Calculated properties

[optB88-vdW//rev-vdW-DF2] reaction MoH2Cp2(g) + 6 O3(g) → Mo(s) + 8 CO2(g) + 2 CO(g) + 6 H2(g) (remark: this method missed its lab check, putting depositions too far uphill): reaction energy (electronic) = -42.65 eV, Gibbs reaction energy at 200 °C, all gases at 1 bar each = -49.04 eV, Gibbs reaction energy at 300 °C, all gases at 1 bar each = -50.22 eV, Gibbs reaction energy at 400 °C, all gases at 1 bar each = -51.41 eV